At the transition-state theory on rev-vdW-DF2//r2SCAN+rVV10 level, methoxo(methyl)bis(methylcyclopentadienyl)hafnium adsorbed on a full inhibitor layer of bis(dimethylamino)dimethylsilane (bound by SiMe2(NMe2)2 + H* → SiC4H12N* + C2H7N; 2.1 per nm²) on amorphous SiO₂ with 4.1×10¹⁴ OH/cm² (1.45 nm² supercell) (remark: not checked against measurements; one patch of a glass that a learned potential made; the slab has a lower form; with estimated vibrations) shows an Arrhenius activation energy E_a,des for desorption of the intact molecule, T = 250 °C of 0.76 eV, a 150 °C rate constant for desorption as the intact molecule, as log10(k/s⁻¹) of 9.6, a 250 °C rate constant for desorption as the intact molecule, as log10(k/s⁻¹) of 11.4 and a 350 °C rate constant for desorption as the intact molecule, as log10(k/s⁻¹) of 12.6.